First-principles data

Crystal, System, Functional, Remark, Bulk-based ionization potential (IP) of the positive polar face [eV], Ionisation energy I from bulk E_v at the surface with negative bound charge [eV]
Pca2_1 ZrO2 (111) slab in vacuum (2 cation layers), "polar c axis, OH⁻ groups added to the positive face and H⁺ ions to the negative face, 1 of each per 46 Å² surface cell", one-shot HSE06 on r2SCAN+rVV10 orbitals and geometries, this method missed its lab check; sensitive to the arrangement of H; the k-mesh can miss a band edge, 7.64, 7.32